First-principles data

We ran PBE0-D3(BJ)//ωB97X-D3(BJ) on the appearance of Cl⁺ from gaseous SeCl(NCO) under electron impact (co-products: Se(NCO) + 2 e⁻) (remark: not checked against measurements) and found that its reaction threshold energy from thermochemistry at 0 K is 15.49 eV. When the 8-formula-unit CaTiO3 perovskite supercell with 1 Y substituted for Ti and 1 F for O (lowest arrangement found, stress-free, space group P1) is calculated with GGA-PBEsol (remark: not checked against measurements), the calculated electronic band gap is 2.6 eV. When MoO2Cl2 adsorption on Si(100)-2×1 with a single H on each atom of every dimer (coverage 0.85 per nm², intact) is calculated with r2SCAN+rVV10 (remark: at best metastable, as a reacted form is lower in r2SCAN+rVV10), the deformation energy of the substrate is 0.02 eV, the deformation energy of the adsorbate is 0.03 eV, the interaction energy of the deformed adsorbate and surface is -0.49 eV, the E_ads,nl (nonlocal dispersion part of the adsorption energy) is -0.32 eV, the ΔZPVE upon adsorption is 0.01 eV and the ω_max of the adsorbate (harmonic) is 1022 cm^-1. When an ordered monolayer of the phosphonic acid C11H23O3P (R-PO(OH)2 → RPO3H* + H*, R = undec-10-enyl, H* on a surface anion) on clean (111) facet of Cu2O (3.23 molecules per nm², 1 per cell) is calculated with rev-vdW-DF2 (remark: this kind of calculation missed its lab check; such tilts were far too large; a non-stoichiometric surface may be more stable; includes a rearrangement of the surface), the chain tilt angle from the surface normal is 52 degrees. We ran PBE0-D3(BJ)/SMD//B3LYP-D4 on F⁻-induced Ge–H bond scission in the SiGe model cluster GeH(SiH3)2–H in water (3 further explicit waters, etchant at 1 mol/L, direct path with no adduct) (remark: this method missed its lab check; the change with temperature is unreliable; ωB97M-V's barriers for Ge and SiGe are far above those from measured etch rates) and found that its base-10 logarithm of the per-bond Eyring rate in s⁻¹ at 80 °C and an etchant concentration of 1 mol L⁻¹ is -16.0. When an unsupported 12-cation-layer (011) slab cleaved from ferroelectric o-ZrO2 (Pca21) (polar axis c, with 3 H2O taken up on each face and 1 × (H⁺ taken off on the positive face and H⁺ added on the negative face) per 38 Å² cell) is calculated with r2SCAN+rVV10 (remark: not checked against measurements), the interlayer relaxation between cation layers 7 and 8 relative to the bulk (numbered from the positive polar surface) is -0.1 %, the interlayer relaxation between cation layers 8 and 9 relative to the bulk (numbered from the positive polar surface) is 0.1 %, the interlayer relaxation between cation layers 9 and 10 relative to the bulk (numbered from the positive polar surface) is -0.1 %, the interlayer relaxation between cation layers 10 and 11 relative to the bulk (numbered from the positive polar surface) is 0.8 % and the interlayer relaxation between cation layers 11 and 12 relative to the bulk (numbered from the positive polar surface) is -4.1 %. When breakdown of CCHCCCH(C)O already adsorbed on ruthenium (10-15) into CCHCC* and CCHO* is calculated with r2SCAN+rVV10//rev-vdW-DF2 (remark: not checked against measurements), the reaction energy with each species adsorbed separately is -1.23 eV. We ran HSE06 ΔSCF on r2SCAN geometries on an O atom (neighbours In at 2.10 Å (which has 4 O), In at 2.15 Å (6 O), In at 2.26 Å (6 O), In at 2.39 Å (4 O); 2.53 Å from the defect) at interstitial H (charge -1; as H on metal; nearest metals In at 1.8 Å, In at 2.7 Å, In at 2.7 Å, In at 3.1 Å and In at 3.1 Å) in a-In–Ga–Zn–O with cation ratio In:Ga:Zn = 10:1:1 (remark: not checked against measurements; a learned potential made the glass; usually not the lowest form at this charge; without the cell's charged background, about 0.2 eV higher per unit of positive charge) and found that its O 1s XPS binding energy shift vs. the mean over O atoms in the defect-free film is 0.41 eV. When a Zn atom (neighbours O at 1.90, 1.99, 2.01 and 2.06 Å; nearest metal Ga at 2.73 Å; 2.07 Å from the defect) at an O vacancy (charge +2; the missing O was bonded to 1 In and 3 Zn; nearest metals Zn at 2.1 Å, In at 2.2 Å, Zn at 2.7 Å, Zn at 2.8 Å and Ga at 3.3 Å) in a-InGaZnO4 (low density, 5.53 g/cc) is calculated with r²SCAN (remark: not checked against measurements; a learned potential made the glass; without the cell's charged background, about 0.2 eV higher per unit of positive charge; with the core hole its sign may differ), the Zn 1s XPS binding energy shift (initial-state approximation) referenced to the mean of all Zn sites in the defect-free film is 0.57 eV and the Zn 1s binding energy shift in the initial-state approximation, relative to the same atom without the defect is 0.78 eV. When Cu at the Ga position (CuGa) in ZB GaAs (in its lowest form at each charge) is calculated with DD-r2SCAN, the isotropic elastic dipole in charge state -2 with the Fermi level at the VBM (positive for lattice expansion) is -1.8 eV. We ran rev-vdW-DF2 on the loss of one Cl atom from adsorbed SiH2Cl2 to the Mo(321) surface, leaving SiH2Cl* and Cl* (remark: it probably has a faster way to split; the saddle is mainly another motion than the bond's breaking; further bonds break past the saddle) and found that its length of the breaking Si-Cl bond in the transition state is 2.14 Å, its magnitude of the imaginary frequency at the transition state in the rigid-slab approximation is 145 cm^-1, its transition-state net Bader charge of the adsorbate is -0.25 e and its ZPVE correction to the forward barrier height is -0.06 eV. When the aqueous equilibrium [Sb(OH)4]⁻ + C6H6O2 ⇌ [Sb(C6H4O2)(OH)2]⁻ + 2 H2O (ligand, in any protonation state: catecholate) is calculated with PBE0-D3(BJ)/SMD//B3LYP-D4 with 12 explicit outer waters (remark: not checked against measurements, and ωB97M-V/SMD's mean absolute error on binding constants is 1.8 log units), the log10(Keq) at T = 25 °C is 9.9.